| Compound | Symmetry | Case | Theory | Result | experimental value |
|---|---|---|---|---|---|
| tetragonal CaO₄Te | I4₁/a | - | HSE06@PBE | calculated direct band gap 3.866 eV | - |
| triclinic ordered AgInS₁.₅Te₀.₂₅Se₀.₂₅ | P1 | lattice parameters set to Ag₄Tl₄S₆TeSe values | HSE06 hybrid DFT | calculated direct band gap 1.235 eV | - |
| Ne | Im-3m | - | HSEsol | calculated direct band gap 14.70 eV | Ne (solid, Fm-3m): band gap = 21.58 eV |
| tetragonal AgBr₇K₂ | I4/mmm | - | HSE06 hybrid DFT | calculated direct band gap 1.278 eV; hole effective mass (harmonic mean over directions) 0.508 m_e | - |
| ZrHfSnS6 | P3m1 | - | rev-vdW-DF2 | calculated direct band gap 1.514 eV | - |
| ScZrNO2 | Imma | - | HSE06 hybrid DFT | calculated direct band gap 1.293 eV; median photon energy hν for optical transitions 7.136 eV | - |
| BaAu2O2 | I41/amd | - | WC | calculated direct band gap 1.599 eV | - |
| BeTl2SnTe4 | Fmm2 | - | HSE06 hybrid DFT | calculated direct band gap 0.695 eV | - |